DFT results

[r2SCAN meta-GGA] CoHf4 [I4/m]: plasma frequency = 3.33 eV, rms Fermi velocity = 2.92 ×10⁵ m/s, resistivity times mean free path = 14.0 ×10⁻¹⁶ Ω m², lowest plasma frequency = 3.00 eV, highest plasma frequency = 3.91 eV, resistivity times mean free path along best axis = 10.4 ×10⁻¹⁶ Ω m²
[r2SCAN meta-GGA] Ce3ZnAlS7 [P63]: electron density of states mass = 11 m_e, effective density of conduction states at 300 K = 8.6e+20 per cm³, distance to the next conduction band of its spin = 0.00 eV, distance to the conduction bottom of the other spin = 0.55 eV, hole density of states mass = 33 m_e, effective density of valence states at 300 K = 4.8e+21 per cm³